Calculations on an ordered monolayer of the alkyne C20H38 (R-C≡CH → RCC* + ½ H2, R = octadecyl) on bare Ni(111) surface (molecular coverage 5.5 nm⁻², 2 per periodic cell) with BEEF-vdW on rev-vdW-DF2 geometries (remark: not checked against measurements; uncertain by about 0.2 μB) yield an adsorbate-induced shift in the spin moment of the FM slab of -1.0 μB per molecule.